Computed values

| Compound | Symmetry | Theory | Result |
|---|---|---|---|
| CmHI2 | R3m | r2SCAN+rVV10 shifted to the HSE06 gap | energy at which direct absorption first reaches 1 per micrometre 3.90 eV; calculated blueshift of the absorption onset from the bandgap 0.18 eV; energy at which direct absorption first reaches 10 per micrometre 4.36 eV; linear absorption coefficient (direct transitions, 589 nm) 0.00 per μm; ideal PCE at 0.5 μm absorber thickness (direct transitions only) 0.1 % |
| Ac2GeAt2 | R-3m | HSE06 hybrid DFT | calculated VBM–CBM gap 0.85 eV |
| Y3Ru2Ge4 | C2/m | r2SCAN meta-GGA | Im ε_inter at ħω = 3 eV 13; Im ε_inter at ħω = 5 eV 9.1 |
| Y5ZrBi6 | C2/m | r2SCAN+rVV10 | lightness (L*) 72; colour parameter a* 1; b* 0.00; CIELAB chroma 1 |
| CaPtInGa | C2/m | r2SCAN meta-GGA | hyperbolic window width 0.00 eV; average imaginary part of the interband relative permittivity (800–2500 nm) 26 |
| Hf4Zr5 | I4/mmm | r2SCAN meta-GGA | electric field gradient (EFG) Vzz at hafnium nuclei -2.22 ×10²¹ V/m²; EFG asymmetry parameter η at the Hf site 0.72; size of the Hf NMR quadrupolar coupling CQ 181 MHz; maximum hafnium nuclear quadrupole resonance (NQR) frequency 36.6 MHz |
| C26H36Cd2N2S6 | P-1 | r2SCAN+rVV10 | elastic stiffness constant C24 -0.1 GPa; elastic stiffness constant C25 -0.4 GPa; elastic stiffness constant C26 2.5 GPa; elastic stiffness constant C34 -4.2 GPa; elastic stiffness constant C35 -2.8 GPa; elastic stiffness constant C36 3.4 GPa |
| NiCu14Sn | Amm2 | r2SCAN meta-GGA | formation enthalpy 0.02 eV/atom |